{"compound": "bare C54-TiSi2(001)", "system": "surface Ti atom (bonded to H and 8 Si; level with the adsorbate-free surface's top heavy atom) beside reacted HBr (split into Br (on Ti) and H (on Si and Ti)), coverage 0.64 per nm²", "method": "RPBE ΔSCF on r2SCAN+rVV10 geometries", "remark": "its lab check passed, but had no case like this; the thin slab distorts; the surface is metastable, as it has a lower form; its calibration, in a metal, may not carry over; other products may be lower", "Ti 2p3/2 core-level binding energy (CLBE, Fermi-level reference, aligned to one measured peak) [eV]": 453.87}
{"compound": "amorphous layers of HfO2 and SiO2 between TiN(001) contacts with 1.7 × 10¹⁴ cm⁻² of additional oxygen", "system": "Ti atom (bonded to 5 N at 2.00 to 2.14 Å and 1 H at 2.22 Å; bonded to the added H; in the electrode's outer plane against the amorphous HfO2) at H on O's site (2.1 Å into the amorphous HfO2 from the electrode's outer plane) in a stack", "method": "LAK ΔSCF on r2SCAN geometries", "remark": "atoms' shifts narrowly missed their lab check; one small model of the interface", "Ti 2p3/2 core-electron binding energy (CEBE) from the Fermi level, with one-line calibration to experiment [eV]": 455.06, "ΔBE of Ti 2p (reference: mean line inside the electrode, defect absent) [eV]": 0.05}
{"compound": "TiN(111), with a full layer of O in the places of the next N", "system": "surface Ti atom (bonded to 6 N; 3.4 Å below the surface's top heavy atom; one of 12 alike)", "method": "PBEsol ΔSCF on r2SCAN+rVV10 geometries", "remark": "its lab check passed, but had no case like this; an idealized termination; its calibration, in a metal, may not carry over", "Ti 2p3/2 core-level binding energy (CLBE, Fermi-level reference, aligned to one measured peak) [eV]": 454.68}
{"compound": "TiN(001)/monoclinic HfO2(010)/TiN(001) capacitor with excess oxygen (3.7 atoms/nm²)", "system": "Ti atom (bonded to 1 O at 1.95 Å, 4 N at 2.04 to 2.26 Å and 1 C at 2.08 Å; bonded to the added C; in the electrode's outer plane) at C on N's site (in the electrode's outer plane) in a stack", "method": "r2SCAN ΔSCF", "remark": "atoms' shifts narrowly missed their lab check; one small model of the interface", "Ti 2p3/2 core-electron binding energy (CEBE) from the Fermi level, with one-line calibration to experiment [eV]": 455.77, "ΔBE of Ti 2p (reference: mean line inside the electrode, defect absent) [eV]": 0.81}
{"compound": "clean (110) surface of molybdenum", "system": "Ti atom (in ClTi; bonded to Cl, and to 4 Mo of the surface) of the adsorbed product of the step TiCl2* → TiCl* + Cl* (earlier: TiCl4 dissociates at its bond to Cl, then the fragment gives Cl to the face), coverage = 0.89/nm2", "method": "RPBE ΔSCF on r2SCAN+rVV10 geometries", "remark": "its lab check passed, but had no case like this; its calibration, in a metal, may not carry over; the product may have lower forms; less sure for a transition metal in a compound", "Ti 2p3/2 core-level binding energy (CLBE, Fermi-level reference, aligned to one measured peak) [eV]": 453.87}
{"compound": "α-cristobalite SiO2(101) with 4.9 Q³ silanols/nm²", "system": "Ti atom (bonded to 4 I, and to O of the surface) of intact adsorbed TiI4, coverage = 0.61/nm2", "method": "HSE06 ΔSCF on r2SCAN+rVV10 geometries", "remark": "its lab check passed, but had no case like this; its calibration, in a metal, may not carry over; less sure for a transition metal in a compound", "Ti 2p3/2 core-electron binding energy (CEBE) from the adsorbate-free substrate's vacuum level on a scale anchored to one measured line [eV]": 462.61}
{"compound": "fluorinated anatase TiO2(001), with 4.7 terminal F per nm²", "system": "surface Ti atom (bonded to F and 4 O; 1.4 Å below the surface's top heavy atom; one of 6 alike)", "method": "r2SCAN ΔSCF on r2SCAN+rVV10 geometries", "remark": "its lab check passed, but had no case like this; the real surface's full reconstruction is left out; its calibration, in a metal, may not carry over; less sure for a transition metal in a compound", "Ti 2p3/2 XPS binding energy on the vacuum scale with single-line experimental calibration [eV]": 464.35}
{"compound": "monoclinic HfO2(001) between Ti3AlC(001) electrodes", "system": "Ti atom (bonded to 1 H at 2.03 Å, 2 C at 2.10 to 2.11 Å and 2 Al at 2.80 to 2.96 Å; bonded to the added H; 4.1 Å into the electrode from the electrode's outer plane) at interstitial H (4.1 Å into the electrode from the electrode's outer plane) in a stack", "method": "r2SCAN ΔSCF", "remark": "atoms' shifts narrowly missed their lab check; one small model of the interface; the stack's own moments are left out", "Ti 2p3/2 core-electron binding energy (CEBE) from the Fermi level, with one-line calibration to experiment [eV]": 454.21, "ΔBE of Ti 2p (reference: mean line inside the electrode, defect absent) [eV]": 0.04}